According to r²SCAN, Pd₃Sb₂Sr₂ (space group C2/m) has an unscreened free-electron (Drude) plasma energy of 3.52 eV, a minimum principal-axis bare plasma energy ħω_p,min of 1.70 eV, an energy of the lowest plasmon mode of 12.59 eV, a solar absorptivity of the opaque material of 52 %, a visible transmittance T_vis at a film thickness of 10 nm of 37 % and a hyperbolic window width of 0.21 eV.
At the r²SCAN level, Ga₄La₂Pd₃Rh (space group P4̄m2) shows an unscreened free-electron (Drude) plasma energy of 4.18 eV, a minimum principal-axis bare plasma energy ħω_p,min of 2.89 eV, an energy of the lowest plasmon mode of 12.88 eV, a localized surface plasmon resonance quality factor −ε1/ε2 at 633 nm of 0.33, a solar absorptivity of the opaque material of 36 % and a visible transmittance T_vis at a film thickness of 10 nm of 32 %.
According to r²SCAN, CoNb₂Rh (space group P4/mmm) has an unscreened free-electron (Drude) plasma energy of 5.66 eV, a minimum principal-axis bare plasma energy ħω_p,min of 4.27 eV, an energy of the lowest plasmon mode of 9.78 eV, a localized surface plasmon resonance quality factor −ε1/ε2 at 633 nm of 0.16, a solar absorptivity of the opaque material of 35 % and a visible transmittance T_vis at a film thickness of 10 nm of 16 %.
According to r²SCAN, ordered Sr₀.₂₅Ca₀.₇₅Sn₃ (space group P4/mmm) has an unscreened free-electron (Drude) plasma energy of 4.86 eV, an energy of the lowest plasmon mode of 13.16 eV, a localized surface plasmon resonance quality factor −ε1/ε2 at 633 nm of 1.6, a solar absorptivity of the opaque material of 17 %, a visible transmittance T_vis at a film thickness of 10 nm of 18 % and a hyperbolic window width of 0.00 eV.
At the r²SCAN level, AuPd₃Sr₂Zn₄ (space group P4̄m2) shows an unscreened free-electron (Drude) plasma energy of 4.40 eV, a minimum principal-axis bare plasma energy ħω_p,min of 2.84 eV, an energy of the lowest plasmon mode of 10.25 eV, a localized surface plasmon resonance quality factor −ε1/ε2 at 633 nm of 1.0, a solar absorptivity of the opaque material of 29 % and a visible transmittance T_vis at a film thickness of 10 nm of 37 %.
At the r²SCAN level, Ag₃Sc₂Sn₃ (space group Pmmm) shows an unscreened free-electron (Drude) plasma energy of 4.07 eV, a minimum principal-axis bare plasma energy ħω_p,min of 3.82 eV, an energy of the lowest plasmon mode of 12.72 eV, a localized surface plasmon resonance quality factor −ε1/ε2 at 633 nm of 0.27, a solar absorptivity of the opaque material of 37 % and a visible transmittance T_vis at a film thickness of 10 nm of 21 %.
At the r2SCAN+rVV10 level, As₂BiTe₃Y₆ (space group C2/m) shows an unscreened free-electron (Drude) plasma energy of 2.79 eV, a minimum principal-axis bare plasma energy ħω_p,min of 2.31 eV, an energy of the lowest plasmon mode of 15.84 eV, a solar absorptivity of the opaque material of 62 %, a visible transmittance T_vis at a film thickness of 10 nm of 56 % and a hyperbolic window width of 0.00 eV.
At the r²SCAN level, AlAu₅Cu (space group Cmcm) shows an unscreened free-electron (Drude) plasma energy of 5.40 eV, a minimum principal-axis bare plasma energy ħω_p,min of 4.91 eV, a localized surface plasmon resonance quality factor −ε1/ε2 at 633 nm of 0.69, a solar absorptivity of the opaque material of 30 %, a visible transmittance T_vis at a film thickness of 10 nm of 28 % and a hyperbolic window width of 0.00 eV.